Crystal & Space group & System & Theory & Remark & Result \\
\hline
ordered In$_{0.5}$Al$_{0.5}$N & P3m1 & (0001)-plane biaxial strain: +0.5% & r2SCAN+D3(BJ) & - & conduction-band effective mass 0.17 m_0 \\
ordered Sn$_{0.25}$Ge$_{0.75}$Se & Pm & +1.5% axial strain in the [010] direction & DFT-LDA & - & E$_{strained}$ − E$_{unstrained}$ 0.975 meV per atom; uniaxial stress (tension positive) 0.978 GPa \\
Ba$_{2}$TiSnO$_{6}$ & P4/mmm & +1% axial strain in the [001] direction & DFT (r2SCAN) & - & E$_{strained}$ − E$_{unstrained}$ 0.891 meV per atom; uniaxial stress (tension positive) 2.366 GPa \\
InGa$_{3}$AlSb$_{5}$ & Imm2 & - & DFT (PBE) & - & cell volume per atom 31 Å^3/atom \\
In$_{2}$Ga$_{2}$SSe$_{3}$ & - & freestanding sheet, -0.75% in-plane biaxial strain & DFT (PBE) & doubtful & directionally averaged hole effective mass (harmonic mean) 2.952 m_0 \\
PbFe$_{2}$ZrO$_{6}$ & R3 & - & DFT (PBEsol) & - & maximum site-projected spin moment 3.704 Bohr magnetons \\
CdZnTe2 & Cm & +1.5% biaxial strain in the (001) plane & bond-order (force field) & - & E$_{strained}$ − E$_{unstrained}$ 2.936 meV per atom; mean in-plane stress (negative in compression) 0.975 GPa \\
CaPb$_{3}$I$_{8}$ & - & freestanding sheet, +1.5% in-plane biaxial strain & PET-MAD-S 1.6 (machine-learned potential) & - & lowest zone-centre optic mode frequency (negative when imaginary) 24.55 cm^-1 \\